DFT results

Crystal	Symmetry	Case	Functional	Formation energy per atom [eV per atom]
HfIr2Be	Fm-3m	-	r²SCAN	-0.77
tetragonal beryllium chromate	I-4	no spin	GGA-PBE	-2.06
hexagonal CaMn3Fe3P4	P-6m2	-	GGA-PBE	-0.56
monoclinic SiH2F2·H2O	Cc	-	r2SCAN+D4	-1.44
rhombohedral Al(SeO3)Cl·6H2O	R3	-	r2SCAN+rVV10	-1.26
orthorhombic Co3GeSi2	Pnma	-	r²SCAN	-0.30
orthorhombic Sc2Ni3Si5	Ibam	-	r²SCAN	-0.73
monoclinic Y2MgGeO6	P21/c	no spin	GGA-PBE	-2.79
cubic UMgPt2	Fm-3m	-	r²SCAN	-0.80
ABW-type RbAlSiO4	-	-	PBE0	-2.91
tetragonal CaCrF4	P4/mcc	-	r2SCAN+U	-3.36
tetragonal TlHgF2	P4/nmm	-	r2SCAN+rVV10	-1.63